r²SCAN+SOC gives Zr6Ge2N in P-31m (+2% biaxial strain in the (11-20) plane) a DOS near EF (about ±0.2 eV) of 0.791 states/eV per atom.

N12-SX predicts that Na3ClI2 in Imm2 has a calculated minimum direct energy gap of 4.586 eV.